1. CuHgSCl (space group Pmma): r²SCAN+rVV10 gap slope with pressure 89.2 meV/GPa, computed gap slope with log volume -4.04 eV, computed least direct gap slope with log volume -4.13 eV, hydrostatic bulk modulus 45.3 GPa
2. triclinic CaW2O6 (space group P1, no. 1): r²SCAN+U gap slope with pressure -7.9 meV/GPa, computed gap slope with log volume 1.29 eV, computed least direct gap slope with log volume 1.36 eV, log moment slope with log volume 0.34, hydrostatic bulk modulus 163 GPa
3. Nb2FePdSn2 (space group I-42d): DFT-r2SCAN gap slope with pressure 4.6 meV/GPa, computed gap slope with log volume -0.73 eV, computed least direct gap slope with log volume -0.72 eV, hydrostatic bulk modulus 160 GPa
4. orthorhombic Na3GaP2 (space group Ibam, no. 72): DFT-r2SCAN gap slope with pressure 15.9 meV/GPa, computed gap slope with log volume -0.40 eV, hydrostatic bulk modulus 25.3 GPa
5. tetragonal Sr4MnSnO8 (space group P4/mmm, no. 123): r²SCAN+U gap slope with pressure 31.6 meV/GPa, computed gap slope with log volume -4.15 eV, computed least direct gap slope with log volume -4.15 eV, log moment slope with log volume 0.45, hydrostatic bulk modulus 131 GPa
6. orthorhombic thallium cadmium trichloride (space group Pnma, no. 62): r²SCAN+rVV10 gap slope with pressure -41.6 meV/GPa, computed gap slope with log volume 1.23 eV, computed least direct gap slope with log volume 2.41 eV, hydrostatic bulk modulus 29.6 GPa
7. hexagonal Ho3(SeO3)4F (space group P63mc, no. 186): DFT-r2SCAN (remark: 4f levels left out) gap slope with pressure -39.4 meV/GPa, computed gap slope with log volume 2.31 eV, computed least direct gap slope with log volume 2.27 eV, hydrostatic bulk modulus 58.6 GPa
8. trigonal SrHfWO6 (space group P-31c, no. 163): DFT-r2SCAN gap slope with pressure 10.4 meV/GPa, computed gap slope with log volume -0.89 eV, computed least direct gap slope with log volume -0.30 eV, hydrostatic bulk modulus 85.9 GPa
9. SrNi2S4 (space group P21/m): DFT-r2SCAN gap slope with pressure 7.2 meV/GPa, computed gap slope with log volume -0.42 eV, computed least direct gap slope with log volume 0.20 eV, hydrostatic bulk modulus 58.2 GPa
10. monoclinic La2ScRhO6 (space group P21/c, no. 14): DFT-r2SCAN gap slope with pressure 17.2 meV/GPa, computed gap slope with log volume -3.08 eV, computed least direct gap slope with log volume -3.02 eV, hydrostatic bulk modulus 179 GPa
11. rhombohedral CaNi(CO3)2 (space group R-3, no. 148): r²SCAN+U gap slope with pressure 19.4 meV/GPa, computed gap slope with log volume -2.02 eV, log moment slope with log volume -0.02, hydrostatic bulk modulus 104 GPa
12. hexagonal BaZn3ScGaO7 (space group P63mc, no. 186): DFT-r2SCAN gap slope with pressure 22.6 meV/GPa, computed gap slope with log volume -3.11 eV, computed least direct gap slope with log volume -3.11 eV, hydrostatic bulk modulus 138 GPa